Relaxed structures from a DFT study of Er on Sc's site in ScAl7N8 (Cm)

They can include metastable forms and reference structures, such as a clean host or a free molecule. Learned potentials proposed many of the starting structures, and made any amorphous part.

A periodic cell (Al28ErN32Sc3, charge +1, net moment 1 μB), relaxed in HSE06:
64
Lattice="-5.0116 6.3218 5.4805 5.0116 6.3218 -5.4805 -5.0257 6.3218 -5.484" pbc="T T T"
Al 0.032 11.04 -8.2
N -0.631 9.483 -7.4
Al -2.509 9.489 -7.309
Al -2.438 12.643 -7.298
N -0.522 12.643 -7.3
N 2.035 6.321 -5.475
N -3.03 9.477 -5.457
Sc -0.007 9.478 -5.485
N 2.054 9.488 -5.476
Sc -5.019 12.643 -5.48
N -2.953 12.643 -5.473
N -3.03 15.808 -5.457
Al 0.035 6.321 -5.44
Al -4.98 9.499 -5.434
Al -4.98 15.787 -5.434
N -0.557 7.818 -4.484
Al -2.446 7.886 -4.527
Al 2.54 7.94 -4.511
N -5.615 8.029 -4.463
N -5.604 10.984 -4.496
Al -2.481 11.073 -4.538
N -0.591 11.155 -4.495
Al -2.481 14.213 -4.538
N -5.604 14.301 -4.496
N -5.615 17.256 -4.463
Al 0.074 10.993 -2.786
N -3.07 4.728 -2.721
Al 0.034 4.769 -2.717
N 1.938 4.755 -2.707
Al -4.98 7.923 -2.719
N -3.07 7.914 -2.721
Al 0.034 7.873 -2.717
N 1.938 7.887 -2.707
Al -5.001 11.026 -2.74
N -3.097 11.028 -2.733
Al -5.001 14.259 -2.74
N -3.097 14.257 -2.733
N -0.712 12.643 -2.199
N -0.626 6.321 -1.92
N -5.642 9.481 -1.92
Al -2.652 12.643 -1.884
Al -2.442 3.166 -1.819
N -0.518 3.152 -1.806
Al -2.51 6.321 -1.836
Al -7.521 9.475 -1.829
Al -2.442 9.476 -1.819
N -0.518 9.49 -1.807
Al -7.405 12.643 -1.824
N -5.496 12.643 -1.823
Er -0.055 12.643 -0.107
Al -4.975 6.321 0.02
N -3.033 6.321 0.023
Sc -5.019 9.486 -0.005
N -2.958 9.476 0.004
N -7.91 12.643 -0.004
Al -2.455 4.731 0.94
Al -2.455 7.911 0.94
N -5.602 7.809 0.985
Al -2.472 11.024 0.969
Al -7.458 11.077 0.954
N -5.568 11.146 0.997
Al -4.938 7.971 2.695
N -3.058 4.757 2.769
N -3.058 7.885 2.769

A periodic cell (Al28ErN32Sc3, charge +2), relaxed in HSE06 with forces of up to 0.20 eV/Å left:
64
Lattice="-5.0116 6.3218 5.4805 5.0116 6.3218 -5.4805 -5.0257 6.3218 -5.484" pbc="T T T"
Al 0.033 11.038 -8.198
N -0.629 9.485 -7.409
Al -2.507 9.487 -7.325
Al -2.452 12.648 -7.3
N -0.53 12.651 -7.325
Al 0.043 6.333 -5.452
N 2.054 6.334 -5.477
Al -4.956 9.531 -5.463
N -3.022 9.479 -5.469
Sc -0.016 9.484 -5.493
N 2.056 9.494 -5.482
N -2.972 12.648 -5.483
Al -4.969 15.801 -5.456
N -3.023 15.822 -5.464
Al -2.486 11.085 -4.551
Al -2.492 14.215 -4.553
N -0.554 7.821 -4.491
Al -2.449 7.893 -4.535
Al 2.498 7.953 -4.504
N -5.599 10.983 -4.491
N -0.594 11.166 -4.524
N -5.596 14.324 -4.5
N -5.615 17.272 -4.465
N -5.638 8.099 -4.411
Al 0.07 11.017 -2.797
N -3.072 4.733 -2.727
Al 0.038 4.771 -2.722
N 1.939 4.758 -2.711
Al -4.97 7.948 -2.678
N -3.069 7.924 -2.728
Al 0.031 7.886 -2.721
N 1.934 7.901 -2.701
Al -4.991 11.042 -2.731
N -3.085 11.036 -2.739
Al -4.992 14.263 -2.74
N -3.081 14.26 -2.738
N -0.679 12.639 -2.196
Al -2.507 6.327 -1.85
N -0.62 6.327 -1.933
N -5.64 9.502 -1.907
Al -2.604 12.647 -1.9
Al -2.439 3.171 -1.827
N -0.511 3.151 -1.817
Al -7.522 9.493 -1.834
Al -2.438 9.486 -1.821
N -0.513 9.499 -1.819
Al -7.419 12.651 -1.842
N -5.504 12.654 -1.821
Er -0.12 12.704 -0.099
Al -4.966 6.326 0.006
N -3.018 6.33 0.008
Sc -0.013 6.334 0.002
Sc -5.031 9.505 0.014
N -2.962 9.491 0
N -7.936 12.656 -0.019
Al -2.458 4.736 0.936
Al -2.454 7.927 0.932
Al -7.48 11.093 0.942
N -5.61 7.806 0.957
Al -2.481 11.031 0.967
N -5.578 11.175 0.994
Al -4.939 7.952 2.681
N -3.057 4.763 2.754
N -3.058 7.891 2.751

A periodic cell (Al28ErN32Sc3, charge +2), relaxed in HSE06 with forces of up to 0.22 eV/Å left:
64
Lattice="-5.0116 6.3218 5.4805 5.0116 6.3218 -5.4805 -5.0257 6.3218 -5.484" pbc="T T T"
Al 0.041 11.037 -8.214
N -0.626 9.49 -7.415
Al -2.499 9.49 -7.335
Al -2.447 12.639 -7.305
N -0.521 12.634 -7.303
Al -2.529 15.795 -7.321
N -2.945 6.34 -5.494
Al 0.033 6.326 -5.456
N 2.057 6.343 -5.477
Er 4.905 6.406 -5.542
N -3.012 9.485 -5.469
Sc -0.034 9.508 -5.491
N 2.027 9.5 -5.484
Al -4.931 9.573 -5.489
Sc -5.019 12.67 -5.488
N -2.953 12.651 -5.481
N -3.018 15.817 -5.47
Al -4.969 15.809 -5.448
N -0.543 7.826 -4.499
Al -2.429 7.889 -4.537
Al 2.431 7.96 -4.508
N -5.604 10.989 -4.514
Al -2.48 11.094 -4.536
N -0.593 11.184 -4.47
Al -2.476 14.222 -4.545
N -5.602 14.329 -4.504
N -5.604 17.296 -4.493
N -5.66 8.166 -4.384
Al -4.995 11.04 -2.758
Al 0.091 10.989 -2.766
N -3.067 4.728 -2.729
Al 0.033 4.771 -2.734
N 1.936 4.754 -2.721
N -3.051 7.912 -2.728
Al 0.019 7.872 -2.717
N 1.92 7.886 -2.704
N -3.098 11.031 -2.735
Al -4.996 14.263 -2.748
N -3.09 14.255 -2.739
Al -4.925 7.891 -2.649
N -0.688 12.636 -2.163
N -5.65 9.461 -1.978
N -0.62 6.315 -1.926
Al -2.638 12.646 -1.892
N -0.515 3.141 -1.809
Al -2.448 3.166 -1.827
Al -2.496 6.31 -1.84
Al -2.429 9.487 -1.819
N -0.513 9.486 -1.811
Al -7.42 12.647 -1.835
N -5.503 12.642 -1.83
Al -4.966 6.335 0.028
N -3.026 6.332 0.014
Sc -5.034 9.507 -0.025
N -2.973 9.491 -0.006
Al -2.461 4.741 0.927
Al -2.454 7.927 0.93
Al -7.477 11.092 0.942
N -5.594 7.834 0.966
Al -2.472 11.03 0.96
N -5.581 11.16 0.982
Al -4.931 7.964 2.678
N -3.046 4.754 2.755
N -3.056 7.89 2.756

A periodic cell (Al28ErN32Sc3, charge -2), relaxed in HSE06 with forces of up to 0.11 eV/Å left:
64
Lattice="-5.0116 6.3218 5.4805 5.0116 6.3218 -5.4805 -5.0257 6.3218 -5.484" pbc="T T T"
Al -0.004 10.975 -8.24
N -0.524 12.632 -7.372
Al -2.519 9.473 -7.302
N -0.638 9.463 -7.339
Al -2.44 12.659 -7.331
N -2.842 6.34 -5.47
Al -5 9.518 -5.459
N -3.038 9.471 -5.454
N 2.073 9.493 -5.508
N -2.889 12.611 -5.504
N -2.888 15.879 -5.469
Al 0.053 6.346 -5.395
Sc 0.015 9.459 -5.427
Al 2.567 7.928 -4.564
Al -2.468 11.073 -4.557
N -0.584 11.16 -4.56
Al -2.487 14.221 -4.602
Al -2.405 7.896 -4.504
N -5.602 8.032 -4.518
N -5.606 11.013 -4.533
N -5.633 17.094 -4.49
N -0.524 7.824 -4.39
N -5.746 14.245 -4.351
Al -5.002 7.937 -2.769
N 2.01 7.898 -2.779
Al -5.015 11.07 -2.785
N -3.13 11.071 -2.768
Al 0.004 11.139 -2.812
N -3.108 14.258 -2.762
N -3.11 4.72 -2.748
Al 0.036 4.749 -2.723
N 1.945 4.741 -2.716
N -3.098 7.921 -2.731
Al -5.022 14.236 -2.701
Al 0.079 7.918 -2.462
N -0.694 12.684 -2.061
N -0.707 6.23 -1.966
N -5.639 9.502 -1.984
Al -2.448 3.17 -1.852
Al -2.545 6.31 -1.851
Al -7.526 9.488 -1.862
N -0.629 9.664 -1.913
Al -2.551 12.651 -1.897
N -0.535 3.153 -1.838
Al -2.485 9.521 -1.849
N -5.513 12.636 -1.777
Al -7.418 12.655 -1.826
Sc 0.039 6.481 -0.089
Al 0.067 9.206 -0.108
Al -5.021 6.325 -0.027
N -3.088 6.318 -0.003
Sc -5.096 9.502 -0.039
N -3.03 9.454 -0.027
Er -0.006 12.546 -0.036
N -2.983 12.626 -0.003
Al -2.441 4.755 0.913
N -5.598 7.82 0.941
Al -2.466 10.972 0.937
Al -2.534 7.9 0.957
Al -7.408 11.103 0.96
N -5.53 11.161 1.002
N -3.077 4.784 2.74
Al -5.013 7.906 2.707
N -3.12 7.888 2.791

A periodic cell (Al28ErN32Sc3), relaxed in DD-RSH-CAM:
64
Lattice="-5.0116 6.3218 5.4805 5.0116 6.3218 -5.4805 -5.0257 6.3218 -5.484" pbc="T T T"
Al 0.015 11.019 -8.2
N -0.64 9.463 -7.399
Al -2.524 9.474 -7.319
Al -2.441 12.643 -7.305
N -0.527 12.643 -7.317
N -2.841 6.321 -5.482
N 2.006 6.321 -5.462
N -3.042 9.475 -5.461
Sc 0 9.477 -5.486
N 2.056 9.494 -5.486
Sc -5.018 12.643 -5.49
N -2.953 12.643 -5.481
N -3.042 15.811 -5.461
Al 0.027 6.321 -5.447
Al -5 9.505 -5.441
Al -5 15.781 -5.441
N -0.554 7.82 -4.482
Al -2.431 7.892 -4.529
Al 2.531 7.94 -4.518
N -5.61 10.997 -4.498
Al -2.466 11.075 -4.543
N -0.587 11.143 -4.524
Al -2.466 14.211 -4.543
N -5.609 14.288 -4.498
N -5.645 8.076 -4.445
N -5.644 17.209 -4.445
Al 0.02 11.08 -2.767
N -3.081 4.727 -2.729
Al 0.03 4.76 -2.72
N 1.932 4.752 -2.706
Al -4.996 7.946 -2.719
N -3.081 7.915 -2.729
Al 0.03 7.882 -2.72
N 1.932 7.89 -2.706
Al -4.991 11.041 -2.742
N -3.089 11.037 -2.736
Al -4.991 14.245 -2.742
N -3.089 14.249 -2.736
N -0.674 12.643 -2.044
N -0.633 6.321 -1.93
N -5.652 9.501 -1.919
Al -2.537 12.643 -1.871
Al -2.438 3.16 -1.827
N -0.522 3.152 -1.82
Al -2.518 6.321 -1.843
Al -7.535 9.49 -1.838
Al -2.438 9.482 -1.827
N -0.523 9.49 -1.82
Al -7.419 12.643 -1.836
N -5.512 12.643 -1.831
Al -4.991 6.321 0.018
N -3.04 6.321 0.013
Sc -5.011 9.487 -0.006
N -2.955 9.47 -0.006
Er -0.005 12.644 -0.01
Al -2.464 4.733 0.941
Al -2.464 7.909 0.941
N -5.598 7.821 0.957
Al -2.48 11.023 0.962
Al -7.442 11.071 0.951
N -5.565 11.144 0.999
Al -4.991 7.883 2.713
N -3.077 4.761 2.757
N -3.077 7.881 2.756

A periodic cell (Al28ErN32Sc3, charge -1, net moment 1 μB), relaxed in DD-RSH-CAM:
64
Lattice="-5.0116 6.3218 5.4805 5.0116 6.3218 -5.4805 -5.0257 6.3218 -5.484" pbc="T T T"
Al 0.006 10.994 -8.217
N -0.639 9.465 -7.361
Al -2.52 9.473 -7.302
N -0.522 12.638 -7.34
Al -2.436 12.652 -7.31
N -2.838 6.328 -5.47
N 2.017 6.314 -5.466
N -3.037 9.472 -5.451
Sc 0.011 9.468 -5.451
N 2.069 9.497 -5.49
N -2.905 12.624 -5.484
Al -4.975 15.654 -5.499
N -2.981 15.836 -5.46
Al 0.036 6.33 -5.414
Al -4.999 9.521 -5.443
Al -2.467 14.211 -4.563
Al -2.414 7.892 -4.511
Al 2.55 7.938 -4.533
N -5.624 8.065 -4.473
N -5.597 11.023 -4.517
Al -2.464 11.074 -4.543
N -0.582 11.148 -4.531
N -5.635 17.147 -4.466
N -0.534 7.821 -4.427
N -5.685 14.279 -4.408
Al -4.999 11.059 -2.764
Al 0.014 11.103 -2.78
N -3.097 4.718 -2.735
N 1.937 4.746 -2.705
Al 0.029 4.751 -2.72
Al -4.997 7.945 -2.739
N -3.089 7.919 -2.725
N 1.972 7.896 -2.736
N -3.105 11.051 -2.743
Al -5.008 14.243 -2.714
N -3.097 14.251 -2.742
Al 0.055 7.886 -2.597
N -0.684 6.268 -1.959
N -0.682 12.658 -2.047
N -5.644 9.505 -1.946
N -0.569 9.566 -1.857
Al -2.542 12.645 -1.878
Al -2.441 3.163 -1.833
N -0.528 3.15 -1.825
Al -2.538 6.311 -1.844
Al -7.526 9.489 -1.846
Al -2.456 9.5 -1.831
Al -7.415 12.647 -1.824
N -5.51 12.641 -1.8
Sc 0.034 6.429 -0.061
Al -5.007 6.321 0.005
N -3.065 6.321 0.01
Sc -5.042 9.491 -0.021
N -2.988 9.463 -0.01
Er -0.006 12.6 -0.01
Al -2.442 4.749 0.931
N -5.594 7.822 0.956
Al -2.499 7.905 0.959
Al -2.468 10.998 0.956
Al -7.429 11.081 0.958
N -5.552 11.145 1
Al -5.001 7.891 2.718
N -3.074 4.771 2.754
N -3.099 7.883 2.783

A periodic cell (Al28ErN32Sc3, charge -2), relaxed in DD-RSH-CAM with forces of up to 0.14 eV/Å left:
64
Lattice="-5.0116 6.3218 5.4805 5.0116 6.3218 -5.4805 -5.0257 6.3218 -5.484" pbc="T T T"
Al -0.005 10.974 -8.24
N -0.525 12.633 -7.37
Al -2.519 9.473 -7.302
N -0.639 9.462 -7.341
Al -2.439 12.659 -7.33
N -2.836 6.339 -5.47
Al -5.001 9.519 -5.457
N -3.037 9.472 -5.454
N 2.073 9.494 -5.508
N -2.89 12.61 -5.502
N -2.885 15.878 -5.468
Al 0.05 6.345 -5.394
Sc 0.015 9.459 -5.429
Al 2.568 7.931 -4.562
Al -2.466 11.074 -4.557
N -0.584 11.161 -4.561
Al -2.483 14.22 -4.6
Al -2.403 7.895 -4.505
N -5.604 8.039 -4.514
N -5.606 11.017 -4.535
N -5.637 17.093 -4.485
N -0.525 7.824 -4.393
N -5.745 14.242 -4.35
Al -5.002 7.939 -2.768
N 2.01 7.897 -2.779
Al -5.015 11.068 -2.787
N -3.132 11.071 -2.769
Al 0 11.14 -2.814
N -3.11 14.258 -2.761
N -3.11 4.72 -2.749
Al 0.034 4.749 -2.724
N 1.943 4.74 -2.715
N -3.099 7.919 -2.732
Al -5.023 14.237 -2.701
Al 0.078 7.917 -2.466
N -0.697 12.684 -2.068
N -0.707 6.228 -1.965
N -5.638 9.503 -1.983
Al -2.447 3.17 -1.852
Al -2.544 6.309 -1.851
Al -7.525 9.487 -1.861
Al -2.484 9.521 -1.85
N -0.63 9.665 -1.915
Al -2.552 12.651 -1.899
N -0.535 3.151 -1.839
N -5.513 12.635 -1.779
Al -7.416 12.654 -1.826
Sc 0.039 6.482 -0.088
Al 0.062 9.209 -0.106
Al -5.02 6.325 -0.024
N -3.087 6.318 -0.003
Sc -5.094 9.502 -0.039
N -3.027 9.454 -0.026
Er -0.007 12.548 -0.036
N -2.984 12.628 -0.003
Al -2.44 4.755 0.914
N -5.598 7.82 0.94
Al -2.466 10.971 0.939
Al -2.531 7.9 0.958
Al -7.404 11.102 0.959
N -5.529 11.161 1.002
N -3.078 4.783 2.74
Al -5.014 7.904 2.705
N -3.121 7.888 2.792

A periodic cell (Al28ErN32Sc3, charge +1, net moment 1 μB), relaxed in DD-RSH-CAM:
64
Lattice="-5.0116 6.3218 5.4805 5.0116 6.3218 -5.4805 -5.0257 6.3218 -5.484" pbc="T T T"
Al 0.03 11.039 -8.201
N -0.633 9.482 -7.402
Al -2.509 9.49 -7.309
Al -2.436 12.643 -7.297
N -0.521 12.643 -7.299
N -2.889 6.321 -5.483
N 2.032 6.321 -5.474
N -3.03 9.479 -5.456
Sc -0.006 9.478 -5.488
N 2.055 9.488 -5.476
Sc -5.017 12.643 -5.481
N -2.951 12.643 -5.473
N -3.03 15.807 -5.456
Al 0.029 6.321 -5.436
Al -4.982 9.499 -5.431
Al -4.982 15.786 -5.431
N -0.556 7.819 -4.482
Al -2.442 7.887 -4.525
Al 2.542 7.942 -4.511
N -5.617 8.033 -4.461
N -5.605 10.985 -4.497
Al -2.476 11.074 -4.537
N -0.589 11.153 -4.495
Al -2.476 14.211 -4.537
N -5.605 14.301 -4.497
N -5.617 17.253 -4.461
Al 0.074 10.987 -2.791
N -3.071 4.728 -2.721
Al 0.035 4.772 -2.718
N 1.937 4.754 -2.707
Al -4.981 7.925 -2.72
N -3.071 7.914 -2.721
Al 0.035 7.87 -2.718
N 1.937 7.887 -2.707
Al -5.003 11.024 -2.743
N -3.1 11.029 -2.733
Al -5.003 14.262 -2.743
N -3.1 14.256 -2.733
N -0.72 12.643 -2.202
N -0.626 6.321 -1.921
N -5.644 9.482 -1.922
Al -2.667 12.643 -1.882
Al -2.441 3.166 -1.819
N -0.518 3.152 -1.807
Al -2.509 6.321 -1.837
Al -7.521 9.474 -1.828
Al -2.441 9.476 -1.819
N -0.518 9.49 -1.807
Al -7.402 12.643 -1.825
N -5.495 12.643 -1.825
Er -0.05 12.643 -0.105
Al -4.977 6.321 0.024
N -3.033 6.321 0.023
Sc -5.017 9.486 -0.007
N -2.956 9.475 0.004
Al -2.454 4.731 0.94
Al -2.454 7.911 0.94
N -5.6 7.811 0.985
Al -2.47 11.021 0.97
Al -7.454 11.077 0.955
N -5.568 11.144 0.998
Al -4.937 7.977 2.69
N -3.061 4.756 2.769
N -3.061 7.885 2.769

A periodic cell (Al28ErN32Sc3, charge +2), relaxed in DD-RSH-CAM with forces of up to 0.18 eV/Å left:
64
Lattice="-5.0116 6.3218 5.4805 5.0116 6.3218 -5.4805 -5.0257 6.3218 -5.484" pbc="T T T"
Al 0.041 11.05 -8.212
N -0.627 9.497 -7.413
Al -2.501 9.504 -7.324
Al -2.444 12.65 -7.304
N -0.526 12.653 -7.311
Al 0.031 6.329 -5.452
N 2.069 6.336 -5.491
Al -4.952 9.531 -5.455
N -3.021 9.484 -5.469
Sc -0.017 9.485 -5.494
N 2.052 9.491 -5.476
N -2.958 12.648 -5.482
N -3.022 15.818 -5.462
Al -4.972 15.809 -5.447
N -0.558 7.821 -4.494
Al -2.454 7.885 -4.537
Al 2.501 7.948 -4.504
N -5.599 10.981 -4.495
Al -2.492 11.083 -4.542
N -0.6 11.171 -4.498
Al -2.504 14.218 -4.543
N -5.595 14.326 -4.505
N -5.602 17.303 -4.483
N -5.623 8.07 -4.419
Al 0.097 10.982 -2.795
N -3.065 4.731 -2.724
Al 0.035 4.784 -2.728
N 1.937 4.766 -2.719
Al -4.963 7.941 -2.681
N -3.063 7.926 -2.723
Al 0.026 7.879 -2.723
N 1.93 7.895 -2.707
Al -5.005 11.031 -2.735
N -3.101 11.035 -2.74
Al -5.005 14.27 -2.747
N -3.097 14.262 -2.738
N -0.681 12.635 -2.263
N -0.625 6.328 -1.929
N -5.637 9.492 -1.896
Al -2.655 12.648 -1.914
N -0.514 3.149 -1.808
Al -2.442 3.167 -1.824
Al -2.506 6.326 -1.844
Al -7.516 9.479 -1.829
Al -2.441 9.491 -1.818
N -0.519 9.502 -1.815
Al -7.416 12.65 -1.829
N -5.503 12.652 -1.827
Er -0.145 12.721 -0.137
Al -4.959 6.32 0.019
N -3.024 6.328 0.019
Sc -0.001 6.333 0.002
Sc -5.026 9.495 0.022
N -2.962 9.491 0.007
N -7.962 12.66 -0.021
Al -2.448 4.733 0.936
Al -2.443 7.925 0.93
Al -7.482 11.103 0.939
N -5.621 7.783 0.998
Al -2.465 11.035 0.964
N -5.581 11.168 0.989
Al -4.907 7.989 2.691
N -3.047 4.754 2.758
N -3.046 7.9 2.756

A periodic cell (Al28ErN32Sc3, charge +2), relaxed in DD-RSH-CAM:
64
Lattice="-5.0116 6.3218 5.4805 5.0116 6.3218 -5.4805 -5.0257 6.3218 -5.484" pbc="T T T"
Al 0.042 11.037 -8.214
N -0.628 9.491 -7.423
Al -2.498 9.492 -7.336
Al -2.444 12.64 -7.301
N -0.521 12.636 -7.306
Al -2.526 15.797 -7.319
N -2.939 6.341 -5.488
Al 0.026 6.327 -5.451
N 2.058 6.338 -5.476
Er 4.912 6.41 -5.543
N -3.012 9.485 -5.47
Sc -0.03 9.505 -5.499
N 2.036 9.499 -5.484
Al -4.925 9.583 -5.502
N -2.955 12.648 -5.479
Sc -5.021 12.665 -5.484
N -3.021 15.817 -5.468
Al -4.972 15.8 -5.447
N -0.541 7.827 -4.496
Al -2.423 7.893 -4.534
Al 2.416 7.955 -4.511
N -5.607 10.978 -4.509
Al -2.471 11.093 -4.535
N -0.588 11.176 -4.476
Al -2.475 14.22 -4.547
N -5.606 14.323 -4.503
N -5.601 17.292 -4.493
N -5.665 8.18 -4.379
Al -4.997 11.035 -2.754
Al 0.088 10.985 -2.776
Al -4.999 14.265 -2.751
N -3.066 4.729 -2.73
Al 0.037 4.779 -2.741
N 1.94 4.757 -2.724
N -3.054 7.91 -2.73
Al 0.021 7.872 -2.716
N 1.923 7.887 -2.705
N -3.099 11.036 -2.736
N -3.093 14.255 -2.741
Al -4.927 7.901 -2.634
N -0.695 12.642 -2.17
N -5.651 9.467 -1.966
N -0.619 6.316 -1.924
Al -2.658 12.649 -1.889
N -0.515 3.148 -1.815
Al -2.447 3.164 -1.829
Al -2.495 6.311 -1.839
Al -2.432 9.488 -1.823
N -0.517 9.488 -1.812
N -5.503 12.643 -1.829
Al -7.418 12.651 -1.832
Al -4.969 6.329 0.03
N -3.027 6.327 0.014
Sc -5.03 9.501 -0.019
N -2.967 9.487 -0.007
Al -2.463 4.739 0.932
Al -2.455 7.922 0.928
Al -7.47 11.089 0.943
N -5.598 7.825 0.971
Al -2.467 11.024 0.958
N -5.58 11.16 0.98
Al -4.928 7.976 2.672
N -3.051 4.757 2.761
N -3.057 7.891 2.756
